First-principles data

Formula & Symmetry & System & measured & Method & Remark & Result \\
\hline
Ti-Mo-Co-Al compound TiMoCoAl$_{5}$ & P4/mmm, No. 123 & - & - & PBE & - & lowest optical phonon frequency at Γ (imaginary shown as negative) 74.47 cm⁻¹ \\
Mg-Ag-In compound MgAg$_{2}$In & Fm$\bar{3}$m, No. 225 & - & - & vdW-DF-C09 & - & lowest optical phonon frequency at Γ (imaginary shown as negative) 95.39 cm⁻¹ \\
hexagonal K$_{3}$Sb & - & at a pressure of 3 GPa & - & PET-OMAD-S (machine-learned potential) & - & lowest optical phonon frequency at Γ (imaginary shown as negative) 36.67 cm⁻¹ \\
CdZnTe2 & P3m1 & +3% biaxial strain in the (0001) plane & - & bond-order (force field) & - & lowest optical phonon frequency at Γ (imaginary shown as negative) 62.86 cm⁻¹ \\
ordered GeS$_{0.5}$Se$_{0.5}$ & - & 2D sheet, under an in-plane biaxial strain of +4% & - & SevenNet-l3i5 (machine-learned potential) & - & lowest optical phonon frequency at Γ (imaginary shown as negative) 58.81 cm⁻¹ \\
Nb$_{2}$Zr$_{4}$C$_{3}$N$_{3}$ & P3m1, No. 156 & - & - & PET-OMat-S (machine-learned potential) & - & lowest optical phonon frequency at Γ (imaginary shown as negative) 84.84 cm⁻¹ \\
cubic MoSrO$_{3}$ & Pm$\bar{3}$m, No. 221 & - & - & PET-OMat-S (machine-learned potential) & - & lowest optical phonon frequency at Γ (imaginary shown as negative) 77.54 cm⁻¹ \\
ZrSSe & P3m1, No. 156 & +2.4% axial strain along [11$\bar{2}$0] at fixed cross-section & - & PET-OMAD-S+D3(BJ) (machine-learned potential) & - & lowest optical phonon frequency at Γ (imaginary shown as negative) 124.3 cm⁻¹ \\
Zn$_{2}$Mg$_{6}$BN & P4/mmm, No. 123 & - & - & MACE-MPA-0 (machine-learned potential) & - & lowest optical phonon frequency at Γ (imaginary shown as negative) 70.24 cm⁻¹ \\
Ga2PSb & P-4m2 & +2% biaxial strain in the (001) plane & - & PBE+D3(BJ) & - & lowest optical phonon frequency at Γ (imaginary shown as negative) 67.50 cm⁻¹ \\
manganese sodium zinc nitride (Mn$_{6}$NaZnN$_{2}$) & P4/mmm, No. 123 & - & - & SevenNet-0 (machine-learned potential) & - & lowest optical phonon frequency at Γ (imaginary shown as negative) -39.92 cm⁻¹ \\
CaTiO3 & R3m & - & CaTiO3 (Pnma): electronic permittivity = 6 (square of refractive index), refractive index = 2.35 (at 589 nm); CaTiO3 (perovskite, Pnma): size of the birefringence = 0.017 (at 589 nm) & PBEsol & - & lowest optical phonon frequency at Γ (imaginary shown as negative) 18.27 cm⁻¹; direction-averaged optical dielectric constant 5.802; direction-averaged n(0) 2.409; refractive index difference n$_{e}$ − n$_{o}$ -0.080 \\
strontium zirconium lead oxide (Sr$_{2}$ZrPbO$_{6}$) & P4/mmm, No. 123 & - & - & SevenNet-0 (machine-learned potential) & - & lowest optical phonon frequency at Γ (imaginary shown as negative) -92.05 cm⁻¹ \\
calcium magnesium sulfide (CaMgS$_{2}$) & R$\bar{3}$m, No. 166 & - & - & PBE & doubtful & lowest optical phonon frequency at Γ (imaginary shown as negative) 174.3 cm⁻¹ \\
Heusler SnFe$_{2}$Ti & Fm$\bar{3}$m, No. 225 & under biaxial strain of -2.4% in the (001) plane, other dimensions fixed & - & PET-OMat-S (machine-learned potential) & - & lowest optical phonon frequency at Γ (imaginary shown as negative) 233.8 cm⁻¹ \\
Ge4As2BrI & Cm & - & - & PET-MAD-S 1.6 (machine-learned potential) & - & lowest optical phonon frequency at Γ (imaginary shown as negative) -66.69 cm⁻¹ \\